First-principles data

According to LDA, rhombohedral ordered MgSe0.8Te0.2 (R3m) has an enthalpy of formation of -1.15 eV atom⁻¹. At the optB88-vdW level, orthorhombic Sn2Ba3O7 (Cmmm) (+2% biaxial (001) strain at constant perpendicular cell length) shows a computed Eg^dir of 1.873 eV. According to LDA, InGaS2 (C2) (remark: doubtful: the gap is so narrow that the bands may be crossed or inverted) has a computed band gap of 0.06 eV. According to TM, tetragonal ZnCo4La2Ge3 (P-4m2) has a computed band gap of 0.00 eV. At the HSE06 level, Ni3S (Cmcm) (remark: doubtful: it relaxed to a cell whose proportions differ from the given one's by over 8%) shows a volume per atom of 11.7 Å3/atom. According to r2SCAN, tetragonal Pd2LaBa (P4/mmm) has an enthalpy of formation of -0.71 eV atom⁻¹. According to PBEsol, tetragonal AlMg4 (I4/m) has a frequency of the lowest Γ-point optical mode (negative values denote imaginary frequencies) of 152.6 cm⁻¹, a basal-plane resistivity due to electron-phonon scattering at 300 K of 5.835 μΩ·cm, an e-ph resistivity at 300 K (I ∥ c) of 5.561 μΩ·cm, a λep of 0.357 and a mean free path of electrons at 300 K of 16.72 nm. According to HSE06, tetragonal Ru3Ti2Ta (P4/mmm) (remark: without LO-TO splitting) has a maximum zone-center phonon frequency (no LO-TO splitting) of 338 cm⁻¹. According to PET-OMAD-S+D3(BJ) (machine-learned potential), Ga2S2Te (I41md) has a directionally averaged lattice thermal conductivity κL at 300 K of 1.473 W/m·K, a lattice thermal conductivity perpendicular to the c axis at 300 K of 1.477 W/m·K, a κL along the c axis at 300 K of 1.464 W/m·K and a direction-averaged lattice contribution to the thermal conductivity at 300 K with every element isotopically pure of 1.488 W/m·K. According to GAM, TiNi3 (Pm-3m) (on the lattice of TiRh3) has a magnetic moment per atom of 0.00 Bohr magnetons per atom. According to PET-MAD-S 1.6 (machine-learned potential), orthorhombic Hg2MgSSe2 (Cmc2_1) (remark: without LO-TO splitting) has a maximum zone-center phonon frequency (no LO-TO splitting) of 345 cm⁻¹. According to PBEsol, tetragonal MgAgCsTe2 (I-4m2) has a frequency of the lowest Γ-point optical mode (negative values denote imaginary frequencies) of 44.83 cm⁻¹, a mean clamped-ion dielectric constant of 6.354, a zero-frequency electronic refractive index (directional average) of 2.521 and a birefringence Δn (ne − no) of -0.154. At the SevenNet-l3i5 (machine-learned potential) level, trigonal ZnSn2Pb2Te5 (P3m1) shows an incompressibility of 35 GPa. At the r2SCAN level, VAu (P2/m) (remark: doubtful: the result may have an error that comes from the set-up or the analysis) shows an avg. 1NN shell distance (Au site) of 2.841 Å. According to BLYP, cubic Li3PS4 (P-43m) has a frequency of the lowest Γ-point optical mode (negative values denote imaginary frequencies) of 114.9 cm⁻¹. At the PBEsol level, tetragonal Ag2TeI4 (I4/m) (under biaxial strain of +0.8% in the (100) plane) shows a strain energy per atom of 0.387 meV per atom and an avg. in-plane stress (+ = tension) of 0.221 GPa.